DFT results

At the PET-OMAD-S (machine-learned potential) level, InAl3P3As (space group Pmm2) shows a bulk modulus of 74 GPa.